First-principles data

Formula  Symmetry  Theory  Number of 4s electrons per germanium atom in filled states  Occupied Ge 4s band center relative to the Fermi level [eV]  Number of 4p electrons per germanium atom in filled states  Occupied Ge 4p band center relative to the Fermi level [eV]
PaCuGe  P-6m2  r2SCAN  1.2  -9.12  2.9  -2.99